Calculated properties

At the PBEsol ΔSCF on r²SCAN geometries level, the B_Mg–V_O center in magnesium oxide [Fm-3m] (charge +1, atom: B with 2 O at 1.43 Å and 3 Mg at 2.37 to 2.45 Å, part of the defect) (remark: such values missed their lab check, which had only other elements) shows a B 1s core-level shift with respect to B_Mg in the +1 charge state of -1.81 eV. At the RPBE ΔSCF on r²SCAN+rVV10 geometries level, a B atom (bonded to 3 Cl, and to N of the surface) of intact adsorbed BCl3 on distorted cubic TaN(100) without adsorbates (0.65 nm⁻² coverage) (remark: not checked against measurements; the thin slab distorts; the surface is metastable, as it has a lower form; the slab is probably too thin, so it may be 0.4 eV off; a bond of the surface opens) shows a shift in B 1s core ionisation energy (binding energy plus adsorbate-free surface work function) relative to boron attached to 3 Cl in BCl3 gas of -3.68 eV.